When a Si atom (bonded to 4 F, and to O of the surface) of intact adsorbed SiF4 on clean monoclinic HfO₂(001) surface (areal coverage of 0.95 per square nanometer) is calculated with HSE06 ΔSCF on r2SCAN+rVV10 geometries (remark: not checked against measurements; the surface is metastable, as it has a lower form; at best metastable, as a reacted form is lower; a bond of the surface opens), the core-level Si 2p3/2 binding-energy shift (relative to Si bonded to 4 F in gaseous SiF4) is -1.74 eV. When a Si atom (in C2H8NSi; bonded to 2 H and N, and to O of the surface) of reacted SiH3(NMe2) (split into C2H8NSi (on O) and H (on Si)) on surface of dried amorphous SiO₂, with exposed Si atoms under strain and 1.4 free OH per square nanometre (areal coverage of 0.69 per square nanometer) is calculated with PBEsol ΔSCF on r2SCAN+rVV10 geometries (remark: not checked against measurements; one small patch, and a learned potential made the glass; the surface is metastable, as it has a lower form; other products may be lower), the core-level Si 2p3/2 binding-energy shift (relative to Si bonded to 3 H and N in gaseous SiH3(NMe2)) is 0.50 eV. We ran PBEsol ΔSCF on r2SCAN+rVV10 geometries on a Si atom (in SiH4, which has no bond to the surface; bonded to 4 H) of reacted Si2H6 (split into H4Si (with no bond to the surface) and FH2Si (with F from the slab, on Si)) on F–Si(100)(2×1) with one Si–F bond per dimer atom (areal coverage of 0.85 per square nanometer) (remark: not checked against measurements; other products may be lower) and found that its core-level Si 2p3/2 binding-energy shift (relative to Si bonded to 3 H and Si in gaseous Si2H6) is -0.17 eV. We ran HSE06 ΔSCF on r2SCAN+rVV10 geometries on a Si atom (in Cl3Si; bonded to 3 Cl, and to O of the surface) of reacted SiHCl3 (split into Cl3HOSi (with OH from the slab, with no bond to the surface) and H (on Si)) on (OH + H)/Si₀.₅Ge₀.₅(100) (Si–OH and Ge–H on each dimer, alternate sides of the row) (areal coverage of 0.82 per square nanometer) (remark: not checked against measurements; one random arrangement of the alloy; other products may be lower) and found that its core-level Si 2p3/2 binding-energy shift (relative to Si bonded to H and 3 Cl in gaseous SiHCl3) is -1.32 eV. When a Si atom (bonded to 2 N and 2 C) of intact adsorbed SiMe2(NMe2)2 on OH-terminated anatase TiO₂(001) (4.7 terminal OH nm⁻²) (areal coverage of 0.78 per square nanometer) is calculated with PBEsol ΔSCF on r2SCAN+rVV10 geometries (remark: not checked against measurements; the real surface's full reconstruction is left out; at best metastable, as a reacted form is lower), the core-level Si 2p3/2 binding-energy shift (relative to Si bonded to 2 N and 2 C in gaseous SiMe2(NMe2)2) is 0.13 eV. When a Si atom (in H3NSi3; bonded to H and N, and to 3 Pt of the surface; one of 3 alike) of reacted trisilylamine (split into H3NSi3 (on Pt) and 6 × H (on Pt)) on Pt(111) (clean surface) (areal coverage of 0.94 per square nanometer) is calculated with r2SCAN ΔSCF on r2SCAN+rVV10 geometries (remark: not checked against measurements; other products may be lower), the core-level Si 2p3/2 binding-energy shift (relative to Si bonded to 3 H and N in gaseous SiH3(NSi2H6), after adding the adsorbate-free surface's work function) is -1.22 eV, the initial-state part of the Si 2p3/2 shift (relative to Si bonded to 3 H and N in gaseous SiH3(NSi2H6), after adding the adsorbate-free surface's work function) is 2.09 eV and the final-state (screening) part of the Si 2p3/2 shift (relative to Si bonded to 3 H and N in gaseous SiH3(NSi2H6), after adding the adsorbate-free surface's work function) is -3.31 eV. We ran PBEsol ΔSCF on r2SCAN+rVV10 geometries on a Si atom (in C2H8NSi; bonded to 2 H and N, and to N of the surface) of reacted SiH3(NMe2) (split into C2H8NSi (on N and Si) and H (on Si)) on pristine (0001) facet of β-phase Si₃N₄ (areal coverage of 0.67 per square nanometer) (remark: not checked against measurements; the surface is metastable, as it has a lower form; other products may be lower) and found that its core-level Si 2p3/2 binding-energy shift (relative to Si bonded to 3 H and N in gaseous SiH3(NMe2)) is 0.67 eV. When a Si atom (bonded to 3 H, and to 3 Mo of the surface) of intact adsorbed SiH3 on Mo(110) (clean surface) (areal coverage of 0.89 per square nanometer) is calculated with r2SCAN ΔSCF on r2SCAN+rVV10 geometries (remark: not checked against measurements; at best metastable, as a reacted form is lower), the core-level Si 2p3/2 binding-energy shift (relative to Si bonded to 4 H in gaseous SiH4, after adding the adsorbate-free surface's work function) is -2.79 eV, the initial-state part of the Si 2p3/2 shift (relative to Si bonded to 4 H in gaseous SiH4, after adding the adsorbate-free surface's work function) is 1.00 eV and the final-state (screening) part of the Si 2p3/2 shift (relative to Si bonded to 4 H in gaseous SiH4, after adding the adsorbate-free surface's work function) is -3.79 eV.